tetragonal In2SiTe in I-42d, #122 / r2SCAN and r2SCAN+rVV10 / no: 3.444 / refractive index nc (E ∥ c): 3.433
tetragonal ZrGaSbO6 in P42nm, #102 / r²SCAN / no: 2.025 / refractive index nc (E ∥ c): 2.143